DFT results

We ran r²SCAN on hexagonal CaMg2Cu9 in P6_3/mmc and found that its computed band gap is 0.00 eV.